Relaxed structures from a DFT study of interstitial Li at the perfect screw dislocation in SiC (F-43m)

They can include metastable forms and reference structures, such as a clean host or a free molecule. Learned potentials proposed many of the starting structures, and made any amorphous part.

The defect in the dipole's cell (C288LiSi288, net moment 1 μB), relaxed in r2SCAN:
577
Lattice="16.3671 -15.1168 1.5399 15.8743 15.1168 -1.5401 0 0 12.3218" pbc="T T T"
Si 23.152 7.873 -0.741
C 10.641 7.189 -0.572
C 21.359 7.275 -0.587
Si 10.642 5.305 -0.521
Si 12.422 7.829 -0.465
Si 19.55 10.426 -0.458
C 14.235 4.705 -0.383
C 19.582 4.756 -0.436
Si 16.009 5.355 -0.377
C 16.001 7.242 -0.41
Si 17.778 7.89 -0.438
C 12.421 9.713 -0.436
C 17.771 9.778 -0.396
Si 14.194 10.363 -0.364
Si 14.261 2.819 -0.274
C 14.176 12.249 -0.253
Si 15.938 12.908 -0.221
C 10.921 -0.394 0.048
Si 26.045 0.246 -0.017
Si 31.341 0.304 0.02
C 15.882 14.794 -0.026
Si 4.423 0.369 0.07
Si 23.048 0.421 0.201
C 19.768 -2.812 0.307
Si 10.876 -2.282 0.296
C 4.374 2.249 0.299
Si 21.543 -2.161 0.359
Si 27.701 2.79 0.35
C 9.127 -2.991 0.525
C 25.926 2.14 0.47
Si 6.147 2.868 0.504
Si 9.094 -4.818 0.604
C 6.143 4.754 0.582
C 23.403 -5.344 0.663
Si 24.059 5.362 0.716
C 24.063 7.242 0.749
C 7.283 -5.362 0.845
Si 7.938 5.338 0.814
C 7.944 7.226 0.769
Si 25.196 -4.753 0.915
C 22.258 4.792 0.93
Si 9.741 7.82 0.929
C 25.188 -2.863 0.997
Si 22.255 2.935 1.023
Si 20.46 7.911 0.99
C 20.459 9.8 1.037
Si 5.422 -2.136 1.146
C 8.27 -0.462 1.121
C 9.804 2.142 1.074
C 11.552 4.68 1.064
Si 13.331 5.324 1.132
Si 18.682 5.383 1.111
C 13.324 7.209 1.093
C 18.679 7.27 1.085
Si 15.101 7.858 1.131
Si 11.523 10.334 1.093
C 3.651 -2.799 1.203
Si 26.963 -2.262 1.223
C 20.494 2.248 1.219
Si 11.575 2.793 1.176
C 16.907 4.735 1.172
C 15.093 9.744 1.167
Si 16.866 10.396 1.17
C 15.161 2.192 1.303
Si 16.927 2.848 1.279
C 16.841 12.282 1.283
C 26.913 -0.377 1.509
C 18.738 -0.294 1.534
Si 9.946 0.265 1.461
Si 15.219 0.305 1.505
Si 20.472 0.353 1.456
C 13.468 -0.353 1.554
C 5.319 -0.256 1.577
Si 1.754 0.339 1.551
Si 28.682 0.276 1.569
Si 13.516 -2.237 1.746
C 15.411 -12.924 1.754
Si 17.177 -12.268 1.775
C 17.08 -2.835 1.765
Si 18.845 -2.178 1.779
C 28.616 2.162 1.828
Si 3.476 2.875 1.842
C 17.155 -10.381 1.881
Si 13.581 -9.792 1.923
Si 18.931 -9.734 1.941
Si 15.348 -7.257 1.921
C 15.335 -5.371 1.883
Si 17.111 -4.721 1.88
C 11.753 -2.889 1.853
C 11.799 -10.435 1.993
C 13.569 -7.904 1.959
C 18.926 -7.846 1.967
C 20.706 -5.316 2.014
Si 11.764 -4.772 1.96
C 22.504 -2.786 2.042
Si 8.18 -2.249 2.011
Si 9.985 -7.282 2.128
Si 20.71 -7.207 2.062
C 9.985 -5.405 2.125
Si 22.5 -4.692 2.139
Si 6.998 0.444 2.107
C 7.053 2.308 2.097
Si 24.984 2.825 2.137
C 24.98 4.711 2.179
Si 23.153 7.887 2.342
Si 6.376 -4.693 2.448
C 8.859 4.694 2.428
C 26.114 -5.425 2.469
C 6.385 -2.793 2.542
C 23.174 2.359 2.54
Si 8.859 2.803 2.494
Si 21.354 5.408 2.51
C 10.642 7.193 2.512
C 21.359 7.287 2.498
Si 24.307 -2.254 2.558
Si 23.061 0.495 2.577
C 19.578 4.763 2.645
Si 10.647 5.309 2.561
Si 12.423 7.829 2.616
Si 17.777 7.888 2.643
C 12.421 9.713 2.645
Si 19.548 10.421 2.623
C 27.888 -2.899 2.742
C 14.231 4.7 2.699
Si 16.006 5.353 2.704
C 15.999 7.239 2.671
C 17.77 9.775 2.684
Si 14.194 10.363 2.717
Si 2.731 -2.176 2.808
Si 29.648 -2.242 2.847
C 12.479 2.158 2.78
C 17.823 2.226 2.839
Si 14.253 2.813 2.808
Si 19.587 2.879 2.753
C 14.176 12.25 2.828
Si 15.939 12.909 2.862
C 29.615 -0.355 3.049
C 21.399 -0.255 3.038
Si 12.53 0.277 3.043
Si 17.852 0.339 3.035
C 10.728 -0.377 3.133
C 2.634 -0.293 3.057
C 16.111 -0.323 3.073
Si 26.077 0.268 3.143
Si 31.359 0.305 3.089
Si 4.367 0.36 3.141
C 15.883 14.795 3.06
C 18.077 -12.892 3.293
Si 14.511 -12.301 3.332
C 14.415 -2.868 3.302
Si 16.176 -2.209 3.269
C 14.482 -10.412 3.438
Si 16.258 -9.762 3.431
C 18.015 -5.339 3.447
Si 14.438 -4.752 3.415
C 19.765 -2.799 3.386
Si 10.833 -2.252 3.377
Si 21.537 -2.137 3.443
C 4.372 2.25 3.38
Si 27.704 2.796 3.429
C 19.828 -10.358 3.489
C 16.246 -7.874 3.462
Si 12.672 -7.283 3.517
Si 18.026 -7.227 3.49
C 12.665 -5.4 3.485
Si 19.796 -4.692 3.507
C 24.386 -0.453 3.457
C 25.931 2.148 3.541
Si 10.898 -9.801 3.579
Si 21.608 -9.727 3.627
C 10.891 -7.921 3.623
C 21.608 -7.846 3.635
C 9.044 -2.819 3.602
Si 6.136 2.923 3.595
C 23.407 -5.365 3.741
Si 9.064 -4.741 3.683
C 6.139 4.782 3.67
Si 23.401 -7.249 3.792
Si 24.053 5.351 3.788
C 24.06 7.237 3.825
C 7.278 -5.34 3.928
Si 7.942 5.343 3.896
C 7.945 7.227 3.851
Si 25.22 -4.823 3.978
C 25.251 -2.991 4.048
C 22.249 4.786 4.019
Si 9.741 7.819 4.019
Si 22.249 2.913 4.095
C 11.546 4.671 4.148
Si 20.456 7.91 4.074
C 20.452 9.794 4.121
Si 5.423 -2.157 4.225
C 9.784 2.115 4.178
Si 13.328 5.319 4.214
Si 18.679 5.384 4.194
C 13.322 7.207 4.175
C 18.676 7.269 4.168
Si 15.1 7.857 4.212
C 15.093 9.744 4.248
Si 11.524 10.329 4.178
C 3.65 -2.809 4.282
Si 27.004 -2.288 4.291
C 20.482 2.256 4.295
Si 11.565 2.778 4.266
C 16.905 4.735 4.254
Si 16.868 10.397 4.251
C 15.16 2.191 4.382
Si 16.924 2.849 4.359
C 16.844 12.284 4.364
Si 20.489 0.367 4.516
C 13.464 -0.356 4.603
C 27.045 -0.398 4.552
C 5.26 -0.29 4.635
C 18.741 -0.286 4.603
Si 1.758 0.339 4.643
Si 15.211 0.304 4.569
Si 28.745 0.272 4.636
Si 6.98 0.418 4.623
Si 9.899 0.24 4.721
C 15.417 -12.925 4.834
C 17.078 -2.833 4.847
Si 13.511 -2.241 4.815
Si 17.181 -12.269 4.855
C 11.748 -2.896 4.91
Si 18.842 -2.172 4.859
C 28.623 2.158 4.902
Si 3.476 2.875 4.926
C 17.156 -10.382 4.961
Si 13.58 -9.79 5.005
Si 18.932 -9.737 5.022
C 13.569 -7.904 5.041
C 18.924 -7.851 5.047
Si 15.347 -7.257 5.003
C 15.335 -5.371 4.966
Si 11.761 -4.778 5.028
Si 17.11 -4.721 4.962
C 11.8 -10.432 5.075
Si 20.706 -7.218 5.141
C 20.698 -5.331 5.09
C 22.485 -2.829 5.095
C 24.373 -0.471 5.145
Si 9.982 -7.286 5.19
C 9.981 -5.408 5.174
Si 22.489 -4.718 5.21
C 7.042 2.24 5.156
Si 24.957 2.799 5.188
Si 8.173 -2.3 5.27
C 24.966 4.694 5.254
Si 23.15 7.875 5.422
Si 6.365 -4.706 5.538
Si 24.295 -2.314 5.463
C 8.85 4.689 5.508
C 26.113 -5.426 5.564
C 6.366 -2.82 5.645
C 8.262 -0.471 5.609
C 23.147 2.271 5.58
Si 8.839 2.797 5.573
Si 10.643 5.304 5.644
Si 21.351 5.408 5.585
C 10.641 7.188 5.594
C 21.356 7.283 5.58
C 19.576 4.763 5.727
Si 12.423 7.827 5.699
Si 17.778 7.891 5.725
C 12.421 9.711 5.727
Si 19.55 10.426 5.706
C 27.888 -2.906 5.83
Si 19.585 2.879 5.828
C 14.235 4.705 5.781
Si 16.009 5.356 5.786
C 16.001 7.242 5.754
C 17.771 9.778 5.767
Si 14.194 10.362 5.798
Si 2.735 -2.17 5.89
Si 29.648 -2.245 5.932
C 12.498 2.161 5.863
C 17.82 2.226 5.921
Si 14.261 2.819 5.889
C 14.177 12.247 5.911
Si 15.938 12.908 5.943
Si 26.028 0.233 6.04
Si 23.025 0.445 6.016
C 29.618 -0.359 6.14
C 2.664 -0.287 6.145
C 21.324 -0.311 6.073
Si 12.614 0.277 6.123
Si 17.846 0.338 6.107
C 15.883 14.794 6.139
C 10.921 -0.394 6.21
C 16.097 -0.323 6.153
Si 31.357 0.304 6.178
Si 4.425 0.369 6.232
Si 16.17 -2.209 6.349
C 18.078 -12.892 6.376
Si 14.513 -12.299 6.411
C 14.405 -2.864 6.383
C 14.483 -10.413 6.518
Si 16.257 -9.763 6.511
C 16.246 -7.877 6.542
C 18.012 -5.345 6.527
Si 14.432 -4.751 6.495
C 19.757 -2.817 6.462
Si 10.875 -2.282 6.459
Si 21.527 -2.172 6.505
C 4.375 2.249 6.461
Si 27.684 2.774 6.497
C 19.829 -10.357 6.571
Si 12.665 -7.283 6.597
Si 18.024 -7.231 6.57
C 12.656 -5.397 6.566
Si 19.791 -4.704 6.586
C 25.896 2.11 6.59
Si 10.886 -9.805 6.657
Si 21.607 -9.721 6.718
C 10.879 -7.914 6.702
C 21.608 -7.841 6.72
C 9.126 -2.991 6.687
Si 6.148 2.869 6.666
C 6.143 4.755 6.744
C 23.403 -5.356 6.818
Si 9.094 -4.818 6.766
Si 23.403 -7.244 6.874
Si 24.059 5.345 6.865
C 7.943 7.229 6.931
C 24.062 7.231 6.907
C 7.283 -5.36 7.008
Si 25.198 -4.767 7.048
Si 7.938 5.34 6.976
C 25.193 -2.875 7.093
C 22.255 4.784 7.089
Si 9.736 7.831 7.09
C 9.804 2.143 7.236
Si 22.253 2.923 7.161
C 11.552 4.682 7.228
C 18.679 7.27 7.25
Si 20.46 7.91 7.155
C 20.459 9.8 7.201
Si 5.422 -2.136 7.309
C 8.27 -0.462 7.284
Si 11.575 2.794 7.339
C 16.907 4.735 7.337
Si 13.331 5.325 7.295
Si 18.682 5.383 7.276
C 13.323 7.211 7.257
Si 15.1 7.859 7.294
C 15.091 9.745 7.331
Si 11.517 10.341 7.253
Si 16.865 10.396 7.333
C 3.651 -2.799 7.366
Si 26.973 -2.269 7.356
C 20.489 2.245 7.369
Si 16.927 2.849 7.444
C 16.839 12.282 7.447
C 15.162 2.192 7.468
C 26.926 -0.39 7.583
Si 9.946 0.266 7.624
Si 20.455 0.351 7.585
C 13.469 -0.353 7.718
C 5.319 -0.256 7.74
C 18.729 -0.299 7.685
Si 1.754 0.338 7.715
Si 15.219 0.305 7.672
Si 28.689 0.27 7.694
C 15.413 -12.925 7.916
Si 17.178 -12.268 7.937
C 17.078 -2.838 7.926
Si 13.516 -2.239 7.909
Si 18.844 -2.182 7.94
C 17.155 -10.381 8.042
C 15.333 -5.374 8.044
Si 17.109 -4.724 8.041
C 11.753 -2.891 8.014
C 28.599 2.154 7.981
Si 3.476 2.876 8.004
C 11.789 -10.447 8.15
Si 13.573 -9.798 8.082
Si 18.931 -9.735 8.103
C 13.565 -7.91 8.119
C 18.924 -7.849 8.127
Si 15.345 -7.261 8.082
Si 11.763 -4.775 8.121
Si 20.708 -7.211 8.222
C 20.703 -5.324 8.171
C 22.498 -2.809 8.177
Si 8.18 -2.249 8.173
Si 9.983 -7.288 8.288
C 9.984 -5.409 8.286
Si 22.494 -4.704 8.292
Si 6.998 0.445 8.269
C 7.053 2.309 8.259
Si 24.976 2.795 8.265
C 24.975 4.688 8.334
Si 23.039 0.424 8.386
Si 23.155 7.879 8.5
C 26.103 -5.404 8.627
Si 6.376 -4.694 8.611
Si 24.308 -2.278 8.622
C 8.858 4.697 8.59
C 6.385 -2.793 8.704
C 23.173 2.283 8.661
Si 8.859 2.805 8.655
Si 10.645 5.316 8.723
Si 21.36 5.394 8.669
C 10.637 7.205 8.673
C 21.362 7.277 8.661
C 19.583 4.757 8.807
C 15.999 7.239 8.833
Si 12.42 7.836 8.778
Si 17.777 7.888 8.806
C 12.414 9.721 8.807
C 17.769 9.774 8.846
Si 19.548 10.421 8.785
C 27.875 -2.892 8.899
C 12.48 2.158 8.943
Si 19.596 2.872 8.912
C 14.231 4.701 8.861
Si 16.007 5.353 8.867
Si 14.189 10.367 8.879
Si 2.729 -2.176 8.972
Si 29.638 -2.241 9.007
C 24.434 -0.5 8.995
C 17.831 2.223 9.003
Si 14.254 2.813 8.971
C 14.166 12.254 8.991
Si 15.931 12.91 9.024
C 21.432 -0.263 9.137
C 29.593 -0.354 9.203
C 2.632 -0.293 9.221
C 16.123 -0.324 9.238
Si 26.089 0.216 9.222
Si 12.531 0.277 9.207
Si 17.869 0.336 9.201
Si 31.346 0.304 9.249
C 15.87 14.796 9.222
C 10.729 -0.377 9.295
Si 4.366 0.36 9.304
Si 16.18 -2.21 9.432
C 18.077 -12.892 9.455
Si 14.5 -12.304 9.491
C 14.418 -2.869 9.464
C 19.776 -2.8 9.542
Si 10.833 -2.253 9.538
C 4.372 2.25 9.542
C 14.476 -10.415 9.598
Si 16.254 -9.764 9.591
C 16.245 -7.876 9.623
C 12.665 -5.404 9.647
C 18.016 -5.339 9.607
Si 14.438 -4.754 9.576
Si 21.559 -2.141 9.588
Si 27.684 2.778 9.593
C 19.829 -10.357 9.65
Si 10.891 -9.813 9.736
Si 12.669 -7.289 9.677
Si 18.025 -7.228 9.651
Si 19.799 -4.693 9.667
C 25.897 2.116 9.699
Si 21.609 -9.725 9.789
C 10.888 -7.93 9.782
C 21.608 -7.843 9.796
Si 9.064 -4.744 9.843
C 9.045 -2.821 9.763
Si 6.136 2.925 9.756
C 6.139 4.785 9.831
C 23.404 -5.356 9.901
Si 24.059 5.342 9.942
Si 23.401 -7.241 9.954
C 7.944 7.235 10.012
C 24.062 7.229 9.983
C 7.279 -5.346 10.088
Si 25.208 -4.787 10.142
Si 7.941 5.348 10.058
C 25.224 -2.939 10.202
C 22.266 4.753 10.174
Si 9.736 7.835 10.181
Si 20.457 7.906 10.233
C 9.784 2.116 10.338
Si 22.257 2.873 10.259
C 11.546 4.673 10.307
C 13.321 7.209 10.334
C 18.677 7.266 10.328
C 20.453 9.79 10.281
Si 11.516 10.342 10.343
C 3.65 -2.81 10.444
Si 5.423 -2.158 10.386
Li 24.051 0.906 10.393
Si 11.565 2.78 10.425
C 16.908 4.734 10.415
Si 13.328 5.321 10.374
Si 18.682 5.38 10.354
Si 15.099 7.858 10.372
C 15.092 9.745 10.408
Si 16.867 10.397 10.411
Si 26.983 -2.276 10.454
C 15.164 2.191 10.544
C 20.497 2.244 10.457
Si 16.929 2.847 10.521
C 16.842 12.285 10.524
C 27 -0.393 10.715
Si 15.218 0.303 10.732
Si 20.558 0.361 10.672
C 13.469 -0.356 10.765
C 5.26 -0.291 10.796
C 18.788 -0.287 10.766
Si 1.751 0.338 10.804
Si 28.715 0.269 10.796
Si 6.979 0.418 10.784
Si 9.899 0.24 10.881
C 15.409 -12.925 10.993
Si 17.176 -12.269 11.015
C 17.088 -2.832 11.008
Si 13.513 -2.241 10.976
Si 18.859 -2.173 11.02
C 17.155 -10.382 11.122
C 15.337 -5.371 11.126
Si 17.114 -4.72 11.123
C 11.749 -2.897 11.071
C 28.613 2.158 11.066
Si 3.474 2.875 11.087
C 11.79 -10.444 11.236
Si 13.575 -9.796 11.165
Si 18.931 -9.735 11.182
C 13.566 -7.907 11.202
C 18.925 -7.849 11.207
Si 15.346 -7.259 11.164
Si 11.762 -4.779 11.189
Si 9.983 -7.289 11.349
Si 20.709 -7.211 11.302
C 9.981 -5.41 11.335
C 20.704 -5.323 11.252
C 22.495 -2.803 11.26
C 7.042 2.24 11.316
Si 22.495 -4.696 11.372
Si 8.173 -2.301 11.43
Si 24.989 2.853 11.42
C 24.973 4.719 11.427
C 26.102 -5.4 11.73
Si 6.366 -4.709 11.698
Si 24.301 -2.253 11.662
Si 8.839 2.797 11.733
C 8.849 4.69 11.667
Si 21.358 5.397 11.741
C 6.367 -2.822 11.805
C 8.262 -0.472 11.769
C 23.171 2.236 11.782
C 24.432 -0.464 11.868
C 27.871 -2.894 12
Si 2.734 -2.17 12.05
C 12.498 2.161 12.022
Si 19.595 2.87 11.993
Si 29.634 -2.241 12.097
C 17.828 2.223 12.082
C 29.59 -0.355 12.31
C 2.662 -0.286 12.304
C 16.112 -0.321 12.311
C 21.364 -0.301 12.286
Si 12.614 0.277 12.282
Si 17.87 0.336 12.267
C 18.075 -12.892 12.536
C 14.41 -2.862 12.543
Si 16.176 -2.207 12.509
Si 14.506 -12.301 12.571
C 14.481 -10.413 12.678
C 19.828 -10.356 12.732
Si 16.257 -9.763 12.671
C 16.247 -7.876 12.703
Si 18.026 -7.229 12.731
C 12.658 -5.394 12.727
C 18.016 -5.342 12.689
Si 14.435 -4.749 12.656
Si 19.796 -4.698 12.748
Si 10.897 -9.796 12.821
Si 12.668 -7.28 12.758
Si 21.607 -9.718 12.879
C 10.883 -7.909 12.864
C 21.609 -7.837 12.881
Si 23.402 -7.235 13.037
